DFT results

Within r2SCAN+rVV10, an adsorbed Zn5 cluster on fully H-capped 4H-SiC(0001) (one Si–H bond per top-layer Si) (no reaction with the surface) (remark: this method missed its lab check; a larger cell may hold a lower, longer shape) is found to have a heaped or upright minus flat-lying energy difference of -0.34 eV.
Ordered Fe-for-Ti substitution (1 per 8 Ti sites) in TiN in No. 225 (neutral Ti7FeN8 cell of symmetry Fm-3m) was studied in r²SCAN (remark: good to about 1 Å³), where its volume change per Fe atom relative to the pure host equals 0.0 Å^3.